Calculated properties

* orthorhombic perovskite CoF$_3$Na(001) slab, 10.7 Å thick film: DFT-PBEsol (remark: not the ground state) maximum spin magnetic moment on a single atom 2.625 μB